Computed values

G0W0 from r²SCAN predicts that Ba₅I₄Sb in I4/m has a Fermi-level band narrowing in r2SCAN-based single-shot GW of 1 %, an occupied band width W_occ (G0W0 starting from r²SCAN) of 1.01 eV and a Z(E_F) from r2SCAN-based G0W0 of 0.69.